Compound  Case  Theory  Remark  C–H bond length [Å]  d_C-C [Å]  Vertical position with respect to the top non-H surface atom prior to adsorption [Å]
OH-terminated amorphous SiO2 (4.1 OH nm⁻²)  C atom (in a molecule with no bond to the surface; bonded to H and 2 C; one of 5 alike) of intact adsorbed aniline, adsorbate coverage of 0.69 per nm²  r²SCAN+rVV10  one small patch, and a learned potential made the glass; the surface is metastable, as it has a lower form  1.08  1.39  -0.6